- Cr7IrN16 (space group Amm2): DFT-r2SCAN total magnetic moment per atom 0.05 μ_B/atom
- V5Cr3 (space group P4/mmm): DFT-r2SCAN total magnetic moment per atom 0.15 μ_B/atom
- Ti4MnBi2 (space group I4/mcm): DFT-r2SCAN total magnetic moment per atom 0.14 μ_B/atom
- InZr6N4 (space group Cmcm): DFT (LDA) total magnetic moment per atom 0.00 μ_B/atom
- Nb18CrGa11 (space group C2): DFT-PBEsol total magnetic moment per atom 0.00 μ_B/atom
- AuAsI (space group P-1): r²SCAN+rVV10 total magnetic moment per atom 0.00 μ_B/atom
- LaPt3As (space group P4/nmm): DFT-r2SCAN total magnetic moment per atom 0.00 μ_B/atom
- Pb2ZnO2Cl2 (space group C2/m): r²SCAN+rVV10 total magnetic moment per atom 0.00 μ_B/atom
- Sr3ZnSe4 (space group P-43m): r²SCAN+rVV10 total magnetic moment per atom 0.00 μ_B/atom
- L12 Pd3Au: OFR2 total magnetic moment per atom 0.00 μ_B/atom
- Ce2OsSi (space group R3m): DFT-r2SCAN total magnetic moment per atom 0.00 μ_B/atom
- Sc3InS (space group Pnma): r²SCAN+rVV10 (remark: the magnetic order is undecided) total magnetic moment per atom 0.15 μ_B/atom
- FeGaGe (space group Fmmm): DFT-r2SCAN total magnetic moment per atom 0.00 μ_B/atom
- Hf3HgN (space group Cmcm): DFT-r2SCAN total magnetic moment per atom 0.00 μ_B/atom
- SmRuGe (space group P4/nmm): DFT-r2SCAN (remark: 4f moments left out) total magnetic moment per atom 0.00 μ_B/atom
- LaAlGe2O7 (space group P21/c): r²SCAN+rVV10 total magnetic moment per atom 0.00 μ_B/atom
- Pa2SnSb3 (space group P-4m2): DFT-r2SCAN total magnetic moment per atom 0.00 μ_B/atom
- CuMg2IrO6 (space group P1): DFT-r2SCAN (remark: the magnetic order is undecided) total magnetic moment per atom 0.00 μ_B/atom
- Zr5CuSn3 (space group P63/mcm): r²SCAN+rVV10 total magnetic moment per atom 0.00 μ_B/atom
- CaY2Te4 (space group P2/m): DFT-HSE06 total magnetic moment per atom 0.00 μ_B/atom
- AgIn15Se16S8 (space group P1): r²SCAN+rVV10 total magnetic moment per atom 0.00 μ_B/atom
- TaCu63 (space group Fm-3m): DFT-r2SCAN total magnetic moment per atom 0.00 μ_B/atom
- ZnNiSi2O6 (space group Pbca): r²SCAN+U total magnetic moment per atom 0.00 μ_B/atom
- Zr(HPO3)2 (space group P-3m1): r²SCAN+D4 total magnetic moment per atom 0.00 μ_B/atom